r2SCAN+rVV10 with HSE06 band edges gives antifluorite Mg2Si(111) on top of trigonal La2O3(0001) a valence-band edge of Mg2Si above that of La2O3 of 3.37 eV and a conduction-band edge of Mg2Si above that of La2O3 of -1.36 eV.
r2SCAN+rVV10 with HSE06 band edges gives cubic MgSe2(100) on top of orthorhombic GeSe(100) a valence-band edge of MgSe2 above that of GeSe of -0.948 eV and a conduction-band edge of MgSe2 above that of GeSe of 0.386 eV.
r2SCAN+rVV10 with HSE06 band edges predicts that Ruddlesden-Popper Ca3Ti2O7(100) on top of cubic GaAs(110), coincidence cell 2 has a valence-band edge of Ca3Ti2O7 above that of GaAs of -2.78 eV and a conduction-band edge of Ca3Ti2O7 above that of GaAs of -0.0574 eV.
r2SCAN+rVV10 with HSE06 band edges gives zircon-type GdVO4(110) on top of orthorhombic Ca2SnO4(101) (remark: 4f levels left out) a valence-band edge of GdVO4 above that of Ca2SnO4 of -1.96 eV and a conduction-band edge of GdVO4 above that of Ca2SnO4 of -1.97 eV.
r2SCAN+rVV10 with HSE06 band edges predicts that Pnma Ca2SiO4(010) on Pnma Ca2GeO4(010), fit 2 has a valence-band edge of Ca2SiO4 above that of Ca2GeO4 of 0.103 eV and a conduction-band edge of Ca2SiO4 above that of Ca2GeO4 of 0.580 eV.
r2SCAN+rVV10 with HSE06 band edges predicts that Pm-3m SrZrO3(100) on P-4m2 InGaP2(100) [zincblende (110)], fit 3 has a valence-band edge of SrZrO3 above that of InGaP2 of -2.33 eV and a conduction-band edge of SrZrO3 above that of InGaP2 of 0.740 eV.
r2SCAN+rVV10 with HSE06 band edges predicts that trigonal Ho2O2Se(0001) on top of tetragonal CuAlSe2(101) (remark: 4f levels left out) has a valence-band edge of Ho2O2Se above that of CuAlSe2 of -0.288 eV and a conduction-band edge of Ho2O2Se above that of CuAlSe2 of 0.365 eV.
r2SCAN+rVV10 with HSE06 band edges predicts that trigonal HfS2(0001) on top of cuprite Cu2O(111) has a valence-band edge of HfS2 above that of Cu2O of -0.292 eV and a conduction-band edge of HfS2 above that of Cu2O of -0.398 eV.
r2SCAN+rVV10 with HSE06 band edges gives hexagonal CdS(11-20) on top of rhombohedral RbLuO2(10-14) a valence-band edge of CdS above that of RbLuO2 of -0.544 eV and a conduction-band edge of CdS above that of RbLuO2 of -3.52 eV.
r2SCAN+rVV10 with HSE06 band edges gives monoclinic Ga2O3(100) on top of cubic InP(100) a valence-band edge of Ga2O3 above that of InP of -3.11 eV and a conduction-band edge of Ga2O3 above that of InP of -0.327 eV.
r2SCAN+rVV10 with HSE06 band edges predicts that F-43m AlP(110) on Fd-3m La2Hf2O7(110) has a valence-band edge of AlP above that of La2Hf2O7 of 2.17 eV and a conduction-band edge of AlP above that of La2Hf2O7 of -1.47 eV.
r2SCAN+rVV10 with HSE06 band edges predicts that trigonal InSiTe3(0001) on top of rhombohedral RbLuS2(0001) has a valence-band edge of InSiTe3 above that of RbLuS2 of -0.560 eV and a conduction-band edge of InSiTe3 above that of RbLuS2 of -2.92 eV.